* an O vacancy near the interface of amorphous La2O3 on amorphous HfO2, 2.3 Å into the amorphous La2O3 from interface 1, at a site bonded to 4 La: HSE (remark: one site in one model; this method missed its lab check) a_iso (139La, atom with the most spin, q = +1) 217.5 MHz